| Formula | Symmetry | Case | Functional | Remark | Θ<sub>D</sub> (elastic) [K] |
|---|---|---|---|---|---|
| AlSnO3 | P-31m | - | PBEsol | - | 437.5 |
| LaAuS<sub>3</sub> | P2<sub>1</sub>/m | - | SevenNet-l3i5+D3(BJ) (machine-learned potential) | - | 179.8 |
| Cs<sub>4</sub>KH<sub>5</sub> | R-3m | - | PBEsol | - | 163.3 |
| SrYNO | P4/mmm | - | PBEsol | - | 533.4 |
| Al<sub>2</sub>BAs<sub>2</sub>Sb | Imm2 | - | PET-OMat-S+D3(BJ) (machine-learned potential) | - | 391.0 |
| Zr<sub>3</sub>MoPd<sub>2</sub>Si<sub>3</sub> | Amm2 | - | PBEsol | - | 424.9 |
| scheelite-type barium tungstate | I4<sub>1</sub>/a | initial space group C2/c | PBEsol | - | 258.5 |
| SnMoTe<sub>4</sub> | Cm | - | LDA | - | 166.8 |
| CuAl<sub>3</sub>As<sub>2</sub>Se<sub>2</sub> | P-4m2 | - | PBEsol | - | 331.8 |
| BaCaAuAg | F-43m | - | PBEsol | - | 137.9 |
| NiSiO3 | R3c | - | PBEsol | - | 851.7 |
| LaPd2Sn | R-3m | - | PBEsol | - | 224.2 |
| Pb<sub>5</sub>SeTe<sub>4</sub> | C2/m | - | PBEsol | - | 188.1 |
| Al<sub>5</sub>As<sub>4</sub>Sb | Imm2 | - | PET-OMAD-S (machine-learned potential) | - | 343.2 |
| AgGa<sub>2</sub>Ge | P4/mmm | - | r2SCAN | doubtful: it relaxed to a cell whose proportions differ from the given one's by over 8% | 101.1 |
| AsBr₄Fr₂I | I4mm, No. 107 | - | HSE06 | - | 93.17 |
| Mg2CdZnTe4 | P-42m | - | PBEsol+U | - | 182.1 |
| Al<sub>3</sub>P<sub>2</sub>As | Imm2 | - | PET-MAD-S 1.6+D3(BJ) (machine-learned potential) | - | 477.6 |
| LiAgO | Cmmm | - | MACE-MPA-0 (machine-learned potential) | - | 364.2 |
| CaLa2TiO6 | C2/m | - | PBEsol | - | 420.0 |
| Pb3Zr2SnO9 | P3m1 | - | PBEsol | - | 351.0 |
| SnPbSi<sub>2</sub>O<sub>8</sub> | P2/m | - | r2SCAN | - | 629.2 |
| α-BiB3O6 | C2 | - | PBEsol | - | 338.1 |
| Sr<sub>2</sub>B<sub>2</sub>S<sub>5</sub> | P1 | - | PBEsol | - | 240.7 |